At the r²SCAN level, tetragonal Al₆Au₂Ca₂Si₃ (space group No. 107) shows a plasma frequency of 3.84 eV, a rms Fermi velocity of 6.24 ×10⁵ m/s, a resistivity times mean free path of 22.9 ×10⁻¹⁶ Ω m², a lowest plasma frequency of 1.55 eV, a highest plasma frequency of 4.57 eV and a resistivity times mean free path along best axis of 16.7 ×10⁻¹⁶ Ω m².